bare Al(111), ordered monolayer of the phosphonic acid C6H2F5O3P (R-PO(OH)2 → RPO3H* + ½ H2, R = pentafluorophenyl)
functional: optB88-vdW on rev-vdW-DF2 geometries
remark: not checked against measurements; a thicker slab binds a little more weakly; a small difference, which magnifies errors
reaction energy per added molecule (on going from 2.90 to 3.63 per nm², negative if favourable): -3.8 eV
reaction energy per added molecule (on going from 3.63 to 4.15 per nm², negative if favourable): -3.1 eV

the gas-phase dissociation Ru(allyl)I(CO) → RuI(CO) + allyl
functional: CCSD(T)//ωB97X-D3(BJ)
remark: not checked against measurements; a large triples correction; a ground state's spin is unsure
bond dissociation energy at 0 K: 3.53 eV

a-InGaZnO$_{4}$ (low density, 5.24 g/cc), O atom (bonded to 3 In; 2.96 Å from the defect) at an O vacancy with one H 3.7 Å away (charge -1; as H on metal; the missing O was bonded to 1 In and 2 Zn; the metals nearest to the vacant site are In at 1.7 Å, Zn at 1.8 Å, Zn at 1.9 Å, Zn at 2.5 Å and Zn at 3.2 Å)
functional: LAK on r2SCAN geometries
remark: such values missed their lab check; a learned potential made the glass; metals trap two of the electrons, and in HSE06 such forms are almost never as stable as charge +1
quadrupole coupling C_Q of ¹⁷O: 4.49 MHz

gaseous GeF4(NHMe2), name: (dimethylamine)tetrafluorogermanium
functional: binary-encounter-Bethe (BEB) theory on G0W0 levels//ωB97X-D3(BJ)
remark: not checked against measurements
total electron-impact ionization cross section at 15 eV: 0.261 Å²
total electron-impact ionization cross section at 20 eV: 2.75 Å²
total electron-impact ionization cross section at 30 eV: 7.60 Å²
total electron-impact ionization cross section at 50 eV: 12.6 Å²
total electron-impact ionization cross section at 70 eV: 14.4 Å²
total electron-impact ionization cross section at 100 eV: 15.0 Å²

orthorhombic Sb2Se3 (Pnma), O on Se's site, on the 4c site with 3 Sb neighbours at a mean 2.76 Å, in the growth that favours it most, with chemical potentials relative to the elements of -2.42 eV for O and -0.48 eV for Se
functional: r2SCAN+rVV10 with HSE06 band edges
remark: a lower state may be missing; not checked against measurements
formation energy with Fermi level at valence band top (charge 0): 0.80 eV
formation energy with Fermi level in mid gap: 0.80 eV

AlAs (F-43m) at a substitutional Ge doping level of 3.4×10²⁰ cm⁻³ (Al-site dopant fraction x = 1.56%), periodic neutral impurities, r2SCAN lattice of the undoped host, spin-orbit coupling neglected
functional: r2SCAN
remark: not checked against measurements
band velocity relative to the undoped band's (corrected for the array's band folding, conduction band, at the level that one electron per dopant would reach): 0.99
spectral weight kept by the unfolded band (conduction band, at the level that one electron per dopant would reach): 87 %
share of the band on Ge (conduction band, at the level that one electron per dopant would reach): 6.7 %
share of the band on the replaced atom before doping (conduction band, at the level that one electron per dopant would reach): 0.9 %

the reaction Rh(hfac)(CO)2* → Rh(CF3C(O)CC(CF3)O)(CO)2* + H* on Rh(111) precovered with 11.4 Al per nm², 1.57 nm² cell, hfac: hexafluoroacetylacetonate
functional: harmonic transition-state theory on RPBE//rev-vdW-DF2
remark: the layer has a lower arrangement that the search missed; the surface itself rearranges; the layer rearranges into a higher form than its reference, and a lower one may exist; the search may have missed a lower arrangement of the layer; may be too fast, as any rise to the separated fragments isn't counted
log10 of the reaction probability per collision from the gas (300 °C): 0.0

α-cristobalite SiO$_{2}$(101) slab bearing 4.9 single silanols (≡Si-OH) per square nanometer of surface, band of the O-H stretch of weakly hydrogen-bonded OH bonded to Si (the higher in wavenumber of 2 such; 2 modes per cell) at the reacting site before the step O-H* + InMe3 → O-InMe2* + CH4, computational cell 1.6 nm² in area
functional: r2SCAN+rVV10
remark: such values missed their lab check in r2SCAN+rVV10; rough for a hydrogen-bonded group
anharmonic wavenumber (Morse estimate): 3582 cm-1

ZrSiO4 (I41/amd), C on O's site, with the pure elements as reservoirs
functional: rev-vdW-DF2 with HSE06 band edges
remark: not checked against measurements
formation energy with Fermi level in mid gap: 8.93 eV
most stable charge with Fermi level in mid gap: 0.00 e

Si(110) surface with each topmost Si atom bonded to one F atom, etch step (*Si)(*SiF)2SiF + F2(g) → (*Si)(*SiF)SiF2 + *SiF2 (F2 breaking the Si-Si chain bond), simulation box with 1.25 nm² in-plane area
functional: transition-state theory on HSE06-D3(BJ)//r2SCAN+rVV10
remark: r2SCAN+rVV10 missed its lab check on barriers; a lower path may exist; for an etchant aimed at that atom, though a free one may go elsewhere
log10 of the rate of crossing the barrier in s⁻¹ (from the gas at 1 Torr, per free site, 25 °C): -2.0
log10 of the rate of crossing the barrier in s⁻¹ (from the gas at 1 Torr, per free site, 250 °C): 0.4
log10 of the rate of crossing the barrier in s⁻¹ (from the gas at 1 Torr, per free site, 600 °C): 1.8

α-quartz GeO2 (P3121), Pt on Ge's site
functional: r2SCAN with HSE06 band edges
remark: spin-orbit coupling matters here, and is left out; less sure for a partly filled d or f shell; the host's gap may be too narrow
transition level above valence band (-1/-2): 4.95 eV
transition level below conduction band (-1/-2): 0.54 eV

CH$_{3}$CH$_{2}$OH* → CH$_{2}$CH$_{2}$OH* + H* on Mo(110) precovered with 1.7 C$_{6}$H$_{6}$/nm², slab area 1.75 × 10⁻¹⁴ cm² per cell
functional: harmonic transition-state theory on rev-vdW-DF2
remark: this method missed its lab check on clean surfaces' barriers; any barrier to entering the layer is left out
log10 of the reaction probability per collision from the gas (300 °C, if the layer doesn't block it): -3.0

TiI4 adsorbed on Al-terminated Al3Ti(110) precovered with 7.1 CH3 per nm², 1.4 nm² cell
functional: rev-vdW-DF2
remark: this method missed its lab check on clean surfaces; the layer has a lower arrangement that the search missed; the search may have missed a lower arrangement of the layer; the layer is metastable
adsorption energy (negative if bound): -0.44 eV

monoclinic HfO2 (P21/c), Sn on Hf's site next to interstitial Cu, charge 0, spin 1/2, about C1 symmetry, nucleus: Hf with 7 O at 2.02 to 2.26 Å, 3.91 Å from the atom with the most spin
functional: DD-PBE0 on HSE06 geometries
remark: hardly checked against measurements for such a metal; this charge is never the stable one; the isotropic part lacks core polarization
isotropic ¹⁷⁷Hf hyperfine coupling a: 7.72 MHz
axial ¹⁷⁷Hf hyperfine coupling b (A∥ = a + 2b): 0.89 MHz

a free-standing (111) film of 5 cation layers cut from non-polar orthorhombic (Pbcn) ZrO2, indexed on a 5.0 × 5.6 × 5.2 Å cell, with 1 HF taken up on each face per 48 Å² cell
functional: r2SCAN+rVV10
remark: the same calculation in HSE06 missed its lab check; the Pbcn crystal isn't quite a minimum; it may have no barrier to the lower form; sensitive to the arrangement of H; only metastable; the k-mesh can miss a band edge
ionisation energy (from the bulk band edge, face with the higher vacuum level): 7.86 eV
ionisation energy (from the bulk band edge, face with the lower vacuum level): 7.30 eV

bond-breaking step that turns adsorbed CH$_{2}$CHNCCH$_{2}$ into adsorbed CH$_{2}$CNCCH$_{2}$ plus hydrogen adatom on Co/Si-terminated CoSi$_{2}$(110)
functional: harmonic transition-state theory on r2SCAN+rVV10//rev-vdW-DF2
remark: the same calculation in rev-vdW-DF2 missed its lab check on barriers; the surface itself rearranges
log10 of the forward rate constant in s⁻¹ (200 °C): 6.6
log10 of the forward rate constant in s⁻¹ (300 °C): 7.9
log10 of the forward rate constant in s⁻¹ (400 °C): 8.8

Y,P-codoped polar orthorhombic Hf$_{0.5}$Zr$_{0.5}$O$_{2}$ (Pca2₁) with 3.12% Y and 3.12% P on the cation sites, stress-free, Hf$_{15}$Zr$_{15}$YPO$_{64}$ SQS supercell, one configuration
functional: r2SCAN+rVV10
volume per cation site: 33.77 Å³
mean polar displacement of the anions from their fluorite sites: 0.257 Å

CH$_{3}$CNC(CH)CH$_{2}$ adsorbate on Al/Cu-terminated θ-phase CuAl$_{2}$(101)
functional: rev-vdW-DF2
remark: this method missed its lab check
formation energy (against CH4(g), NH3(g) and H2(g)): 6.18 eV

bixbyite In$_{2}$O$_{3}$, Mo$_{In}$-Ga$_{In}$ pair, charge +1, spin 1, on the In site with 6 O at a mean 2.18 Å and the In site with 6 O at a mean 2.19 Å, about C1 symmetry, nucleus: In with 6 O at 2.12 to 2.25 Å, 3.32 Å from the atom with the most spin
functional: HSE06
remark: the isotropic part lacks core polarization
isotropic ¹¹⁵In hyperfine coupling a: 112 MHz
axial ¹¹⁵In hyperfine coupling b (A∥ = a + 2b): 1.89 MHz

isolated Zr atom on substrate-free 1T-PtS$_{2}$ single layer with a cross-layer S vacancy pair on nearest-neighbour top and bottom sites
functional: RPBE on r2SCAN+rVV10 geometries
remark: the same calculation in r2SCAN+rVV10 missed its lab check; may not be converged; the empty opening is metastable
energy relative to the free atom (at the transition state for passing through): -6.25 eV
energy relative to an adatom on the pristine sheet (at the transition state for passing through): -1.43 eV

the product complex of the gas-phase abstraction MoH2(EtCp)2 + O → MoH(EtCp)2 + OH, triplet
functional: ωB97X-D3(BJ)
Mo-H distance (bond that the reaction breaks): 2.51 Å
Mo-H Mayer bond order (bond that the reaction breaks): 0.05
O-H distance (bond that the reaction forms): 0.96 Å
O-H Mayer bond order (bond that the reaction forms): 0.94

Al$_{3}$Ni$_{2}$ (P$\bar{3}$m1), vacancy-mediated migration of zinc, occupying the Al lattice site, associated with a missing Al atom
functional: r2SCAN
Bader charge of Zn (in the lowest state): -0.05 e
magnetic moment of Zn (in the lowest state): 0 μB
relaxation volume (in the lowest state): -5.3 Å³
shortest Zn-Ni distance (in the lowest state): 2.46 Å
shortest Zn-Al distance (in the lowest state): 2.66 Å

the aqueous oxidation of the Si-Si bond of SiH(SiH3)2-SiH3 (a cluster model of silicon) by HO2⁻, 6 further explicit waters, etchant at 1 mol/L, multistep oxidation
functional: LC-ωPBE-D3(BJ)/SMD//B3LYP-D4
remark: this method missed its lab check; the change with temperature is unreliable
log10 of the Eyring rate per bond in s⁻¹ (80 °C, 1 mol/L of etchant): -2.6

a-In–Ga–Zn–O with cation ratio In:Ga:Zn = 1:3:2, O atom (bonded to 1 In, 2 Ga and 1 Zn; 3.93 Å from the defect) at interstitial H (charge -1; as H on metal; nearest metals Ga at 1.6 Å, Zn at 1.8 Å, Ga at 3.1 Å, In at 3.2 Å and Ga at 3.3 Å)
functional: HSE06 on r2SCAN geometries
remark: such values missed their lab check; a learned potential made the glass; usually not the lowest form at this charge; the sign means little, as η is near 1
quadrupole coupling C_Q of ¹⁷O: -3.30 MHz